rhombohedral MgOSc2 (R-3m) by hybrid DFT (HSE06) → average DOS within approximately ±0.2 eV of the Fermi level 0.444 states/eV per atom, ⟨v_F⟩ 3.922 10⁵ m/s, arithmetic mean of the Voigt and Reuss shear moduli 47.45 GPa, E_Hill 119.4 GPa, C11 185.6 GPa, C12 37.00 GPa
ε-Ti2N (P42/mnm), -1.5% uniaxial strain along [110] by WC → average DOS within approximately ±0.2 eV of the Fermi level 0.490 states/eV per atom
orthorhombic Co2HfZnZr (Imm2) by HSE12s → average DOS within approximately ±0.2 eV of the Fermi level 0.554 states/eV per atom, arithmetic mean of the Voigt and Reuss shear moduli 35.47 GPa, E_Hill 98.82 GPa, Hill-averaged Poisson ratio 0.393, longitudinal sound speed in the polycrystalline material 4.526 km s⁻¹, S-wave velocity of the polycrystalline material 1.901 km s⁻¹
As3O4I (P4/mmm) by DFT (r2SCAN) → average DOS within approximately ±0.2 eV of the Fermi level 0.048 states/eV per atom